Computed values

Task: estimate the DFT-LDA result for CdZn5S6 (cadmium zinc sulfide) [P3m1].
Answer: mean atomic volume 19.4 Å³/atom

Q: What does DFT (PBE) give for a (1 1 0) slab of ZrTiSi4 (zirconium titanium silicide) [F222] (slab thickness = 8.6 Å)?
A: The vacuum work function is 3.97 eV.

Q: What does DFT-LDA give for Ge2SiC (11-20) [P3m1] (slab thickness = 3.5 Å)?
A: The surface formation energy is 0.74 J/m².

Q: What does DFT (PBEsol) give for a (1 1 0) slab of InN (indium nitride) [F-43m] (slab thickness = 8.8 Å)?
A: The mean nearest-neighbour (NN) spacing is 2.113 Å, the geometric slab thickness excluding atomic radii is 7.157 Å and the shortest interatomic distance is 2.057 Å.

Q: What does PET-OMat-S (machine-learned potential) give for a (1 1 0) slab of MnTe (manganese telluride) [Fm-3m] (slab thickness = 5.9 Å) (remark: not the ground state)?
A: The surface formation energy is 0.55 J/m².

Q: What does DFT (PBEsol) give for SrSiN2 (0 1 0) [P2_1/c] (slab thickness = 10.9 Å)?
A: The E_vac − E_CBM is 1.59 eV.

Q: What does DFT (PBE) give for 2H-SiC [P6_3mc]?
A: The calculated maximum gap around the Fermi energy is 2.304 eV and the calculated HOMO-LUMO gap is 2.304 eV.
As measured, it has a band gap of 3.2 eV (2H).

Q: What does DFT (PBE) give for CeLaAl2Si2 [Imm2]?
A: The magnetization M is 0.15 μ_B/atom.